compound & symmetry & case & theory & remark & result \\
\hline
α-quartz SiO2 & P3221, #154 & Ge_Si–Ga_Si & HSE06 & - & binding energy of the complex ((Ga_Si–Ge_Si) (q = 0) formed from Ga_Si (q = 0) + Ge_Si (q = 0), isolated defects minus complex) 0.05 eV \\
monoclinic HfO2 & P21/c, #14 & Ta_Hf–N_O & HSE06 & the host may rearrange around N_O–Ta_Hf(+5) & binding energy of the complex ((N_O–Ta_Hf) (q = +5) formed from N_O (q = +4) + Ta_Hf (q = +1), isolated defects minus complex) -1.04 eV \\